amorphous Si2N2O, reaction Si-N + H2O → Si-OH + H-N of one molecule with one Si-N bond, at one 1.88 Å bond picked for a low transition state, with the attacked Si bonded to 4 N, and the leaving N to 3 Si at angles of 89° and 156° to the bond
functional: PBE0-D3(BJ) on r²SCAN+rVV10 geometries
remark: the same calculation in r2SCAN+rVV10 missed its lab check on reaction energies; a learned potential made the glass
reaction energy relative to the gas-phase molecule and the pristine glass (negative = exothermic): -1.43 eV

reaction Al(CH3CH(CH3)O)(N(CH3)2)* → Al(CH3CH(CH3)O)* + N(CH3)2* on Al-terminated Al3Ti(110)
functional: r²SCAN+rVV10//rev-vdW-DF2
remark: this method puts whole depositions too far uphill
reaction energy for separately adsorbed reactants and products: 0.59 eV

surface reaction BHI_ads → BH_ads + I_ads on single-crystal Mo(110)
functional: rev-vdW-DF2
remark: not checked against measurements
reaction energy for separately adsorbed reactants and products: -1.03 eV

amorphous HfO$_2$ surface bearing 6.7 OH groups per nm², reaction O-H* + Hf(MeCp)2Me(OMe) → O-Hf(MeCp)2Me* + MeOH (Hf(MeCp)2Me(OMe) = methoxo(methyl)bis(methylcyclopentadienyl)hafnium) at a full inhibitor layer of (dimethylamino)trimethylsilane (bound by SiMe3(NMe2) + H* → SiC3H9* + C2H7N; 2.5 per nm²), 1.19 nm² supercell
functional: ωB97M-V//r²SCAN+rVV10
remark: not checked against measurements; a surface atom is drawn up, over an unknown barrier; one patch of a glass that a learned potential made
ΔE$_{rxn}$ (separated reactants → adsorbed products): 1.16 eV
E(separated products) − E(separated reactants): 1.17 eV

amorphous SiO2 of ordinary density, built by bond switching, reaction Si-O + HF → Si-F + H-O of one molecule with one Si-O bond, at one 1.61 Å bond picked as typical, with the attacked Si bonded to 4 O, and the leaving O to 2 Si at an angle of 141° to the bond
functional: rev-vdW-DF2 on r²SCAN+rVV10 geometries
remark: the same calculation in r2SCAN+rVV10 missed its lab check on reaction energies; the glass is a bond-switching model
reaction energy relative to the gas-phase molecule and the pristine glass (negative = exothermic): 0.26 eV

bare Cu2O(111), etch step HBr(g) → Br (on 1 Cu) + H (on 1 O) (HBr splitting its H-Br bond, starting over Cu and O), 1.24 nm² cell
functional: RPBE//r²SCAN+rVV10
remark: not checked against measurements; the surface is metastable, as it has a lower form
E$_{rxn}$ (product minus isolated reactants): -1.35 eV

bond-breaking step that turns adsorbed CH$_3$N(CH$_3$)CH$_2$CH$_2$NCH$_3$ into adsorbed CH$_3$NCH$_2$CHN(CH$_3$)CH$_3$ plus hydrogen adatom on Ni/Si-terminated NiSi(111)
functional: r²SCAN+rVV10//rev-vdW-DF2
remark: not checked against measurements
reaction energy for separately adsorbed reactants and products: -0.65 eV

amorphous Al2O3 with 7.2 OH per nm², reaction OH* + nPrCOOH → C4H7O2* + H2O (nPrCOOH = butanoic acid), 1.11 nm² cell
functional: rev-vdW-DF2//r²SCAN+rVV10
remark: not checked against measurements; one patch of a glass that a learned potential made; the slab has a lower form
ΔE$_{rxn}$ (separated reactants → adsorbed products): -0.98 eV
overall reaction energy, separated reactants to separated products (annealed surface): -0.77 eV

reaction Ni(dmap)* → Ni* + dmap* on Ni-terminated δ-Ni2Si(100) (axes b < a < c), dmap: 1-dimethylamino-2-propoxide
functional: optB88-vdW//rev-vdW-DF2
remark: this method puts whole depositions too far uphill
reaction energy for separately adsorbed reactants and products: -0.06 eV

BCl* + H* -> HCl* + B* step on the Cu(111) slab
functional: r²SCAN+rVV10//rev-vdW-DF2
remark: not checked against measurements
reaction energy for separately adsorbed reactants and products: 2.27 eV

clean TiN(100), reaction [C6H18NSi2]* + MoO2Cl2 → Cl* + [C6H18NSi2]MoO2Cl* at a full inhibitor layer of hexamethyldisilazane (bound by SiMe3(NHSiMe3) → Si2C6H18N* + ½ H2; 1.7 per nm²), 1.78 nm² supercell
functional: rev-vdW-DF2//r²SCAN+rVV10
remark: not checked against measurements; in the adsorbed product the ligand only bridges to the surface; its electronic state is in doubt
ΔE$_{rxn}$ (separated reactants → adsorbed products): -2.34 eV

GeO$_2$(110) (rutile, fluorinated, terminal F: 5.6 nm⁻², bridging F: 5.6 nm⁻²), etch step *GeF + *O + HF(g) + H2O(g) → *GeF-F + *O-H + H2O(g) (HF splitting its H-F bond over GeF and O, with H2O as the proton's relay), 1.07 nm² surface cell
functional: rev-vdW-DF2//r²SCAN+rVV10
remark: not checked against measurements; other bonds change too; sensitive to the slab's thickness
energy of reaction between the separated reactants and the separated products: 0.81 eV
reaction energy before product desorption, relative to the separated reactants: 0.68 eV
desorption energy of the product molecule: 0.13 eV

clean Co(0001), reaction CoCp2 → Co(C5H5)* + C5H5* (CoCp2 = bis(cyclopentadienyl)cobalt), 0.84 nm² supercell
functional: RPBE//r²SCAN+rVV10
remark: not checked against measurements
ΔE$_{rxn}$ (separated reactants → adsorbed products): -0.66 eV

the reaction cyclo[CH2CH2CH2CH2CH]* → cyclo[CH2CH2CH2CHCH]* + H* on Al-terminated Al3Ta(110)
functional: rev-vdW-DF2
remark: not checked against measurements
reaction energy for separately adsorbed reactants and products: 0.71 eV

H transfer from adsorbed cyclo[CH$_2$CH$_2$CH$_2$CHCHCH] to the Ru(0001) surface to form adsorbed chd, chd: 1,3-cyclohexadiene
functional: r²SCAN+rVV10//rev-vdW-DF2
remark: not checked against measurements
reaction energy for separately adsorbed reactants and products: -0.34 eV

surface reaction Al(CH$_3$CH(CH$_2$)CH$_3$)Br(ads) → AlBr(ads) + CH$_3$CH(CH$_2$)CH$_3$(ads) on Al-terminated γ-TiAl(110)
functional: r²SCAN+rVV10//rev-vdW-DF2
remark: this method puts whole depositions too far uphill; the slab's lower magnetic state isn't used
reaction energy for separately adsorbed reactants and products: 0.42 eV